First-principles data

| compound | space group | method | result |
|---|---|---|---|
| C4H26B14N4O26 | P-1 | r2SCAN+rVV10 | density of states effective mass for electrons 0.96 m_e; effective density of states in the conduction band at room temperature 2.4e+19 per cm³; energy difference between the first and second conduction bands 0.79 eV; hole effective mass 22 m_e; effective hole mass for density of states calculations 13 m_e; 300 K effective density of valence-band states NV 1.2e+21 per cm³ |
| LiPr2AgO2Se2 | P-4m2 | r2SCAN | density of states effective mass for electrons 0.32 m_e; effective density of states in the conduction band at room temperature 4.5e+18 per cm³; energy difference between the first and second conduction bands 0.48 eV; hole effective mass 0.83 m_e; effective hole mass for density of states calculations 2.1 m_e; 300 K effective density of valence-band states NV 7.7e+19 per cm³ |
| BPS4 | P222 | r2SCAN+rVV10 | density of states effective mass for electrons 6.6 m_e; effective density of states in the conduction band at room temperature 4.2e+20 per cm³; energy difference between the first and second conduction bands 0.03 eV; hole effective mass 1.7 m_e; effective hole mass for density of states calculations 2.1 m_e; 300 K effective density of valence-band states NV 7.4e+19 per cm³ |
| MnAl2I6Br2 | C2/m | r2SCAN+U+rVV10 | density of states effective mass for electrons 2.1 m_e; effective density of states in the conduction band at room temperature 7.7e+19 per cm³; energy separation to the next conduction band of the same spin 0.07 eV; hole effective mass 1.8 m_e; effective hole mass for density of states calculations 1.7 m_e; 300 K effective density of valence-band states NV 5.8e+19 per cm³ |
| ordered Rb1.5Na0.5CoCl4 | P-3m1 | r2SCAN+U+rVV10 | density of states effective mass for electrons 8.9 m_e; effective density of states in the conduction band at room temperature 6.7e+20 per cm³; energy separation to the next conduction band of the same spin 0.04 eV; hole effective mass 24 m_e; effective hole mass for density of states calculations 14 m_e; 300 K effective density of valence-band states NV 1.3e+21 per cm³ |
| Rb3Ca2NpO6 (rubidium calcium neptunium oxide) | C2/m | r2SCAN | density of states effective mass for electrons 6.7 m_e; effective density of states in the conduction band at room temperature 4.4e+20 per cm³; energy separation to the next conduction band of the same spin 0.03 eV; separation between the spin-up and spin-down conduction band minima 0.50 eV; hole effective mass 24 m_e; effective hole mass for density of states calculations 11 m_e |
| ordered K1.5Li0.5NpO3 | C2/m | r2SCAN | density of states effective mass for electrons 15 m_e; effective density of states in the conduction band at room temperature 1.5e+21 per cm³; energy separation to the next conduction band of the same spin 0.00 eV; hole effective mass 48 m_e; effective hole mass for density of states calculations 25 m_e; 300 K effective density of valence-band states NV 3.1e+21 per cm³ |
| KCaLaCl6 (potassium calcium lanthanum chloride) | P-31c | r2SCAN+rVV10 | density of states effective mass for electrons 44 m_e; effective density of states in the conduction band at room temperature 7.4e+21 per cm³; energy difference between the first and second conduction bands 0.00 eV; hole effective mass 5.6 m_e; effective hole mass for density of states calculations 10 m_e; 300 K effective density of valence-band states NV 8.5e+20 per cm³ |
| C11H8Cl2N2OS | P-1 | r2SCAN+rVV10 | density of states effective mass for electrons 5.9 m_e; effective density of states in the conduction band at room temperature 3.6e+20 per cm³; energy difference between the first and second conduction bands 0.08 eV; hole effective mass 27 m_e; effective hole mass for density of states calculations 14 m_e; 300 K effective density of valence-band states NV 1.4e+21 per cm³ |
| Li3(NH3)12AsSe4 | I-43m | r2SCAN+rVV10 | density of states effective mass for electrons 8.8 m_e; effective density of states in the conduction band at room temperature 6.5e+20 per cm³; energy difference between the first and second conduction bands 1.21 eV; effective hole mass for density of states calculations 44 m_e; 300 K effective density of valence-band states NV 7.4e+21 per cm³; ΔE(VB1–VB2) 0.00 eV |
| BaPt2S3 (barium platinum sulfide) | P4_12_12 | r2SCAN | density of states effective mass for electrons 4.4 m_e; effective density of states in the conduction band at room temperature 2.3e+20 per cm³; energy difference between the first and second conduction bands 0.00 eV; hole effective mass 1.3 m_e; effective hole mass for density of states calculations 1.2 m_e; 300 K effective density of valence-band states NV 3.3e+19 per cm³ |
| Ca2CuZn2As3 (calcium copper zinc arsenide) | P6_3/mmc | r2SCAN | density of states effective mass for electrons 0.57 m_e; effective density of states in the conduction band at room temperature 1.1e+19 per cm³; energy difference between the first and second conduction bands 0.00 eV; hole effective mass 0.29 m_e; effective hole mass for density of states calculations 0.58 m_e; 300 K effective density of valence-band states NV 1.1e+19 per cm³ |
| K2CaCu2Br6 | C2/m | r2SCAN+rVV10 | density of states effective mass for electrons 0.44 m_e; effective density of states in the conduction band at room temperature 7.2e+18 per cm³; energy difference between the first and second conduction bands 1.00 eV; hole effective mass 2.3 m_e; effective hole mass for density of states calculations 2.9 m_e; 300 K effective density of valence-band states NV 1.3e+20 per cm³ |
| CuCNH2S2 | P2_12_12_1 | r2SCAN | density of states effective mass for electrons 3.4 m_e; effective density of states in the conduction band at room temperature 1.6e+20 per cm³; energy difference between the first and second conduction bands 0.17 eV; hole effective mass 2.7 m_e; effective hole mass for density of states calculations 4.0 m_e; 300 K effective density of valence-band states NV 2e+20 per cm³ |
| AgGaS2 | Pna21 | r2SCAN | density of states effective mass for electrons 0.19 m_e; effective density of states in the conduction band at room temperature 2e+18 per cm³; energy difference between the first and second conduction bands 1.17 eV; hole effective mass 1.1 m_e; effective hole mass for density of states calculations 1.4 m_e; 300 K effective density of valence-band states NV 4.2e+19 per cm³ |
| Cs2Li2FeO4 (cesium lithium iron oxide) | P-1 | r2SCAN+U | density of states effective mass for electrons 11 m_e; effective density of states in the conduction band at room temperature 9e+20 per cm³; energy separation to the next conduction band of the same spin 0.12 eV; hole effective mass 24 m_e; effective hole mass for density of states calculations 18 m_e; 300 K effective density of valence-band states NV 1.9e+21 per cm³ |